Computed values

Calculations on gaseous RuH(hfac)(CO)2⁺ (doublet, cation of: dicarbonyl(hexafluoroacetylacetonato)hydridoruthenium) with ωB97X-D3(BJ) yield a ∠(C–Ru–O)_max of 175 degrees, a H–Ru–O angle of 100 degrees and an O–Ru–O angle of 88 degrees.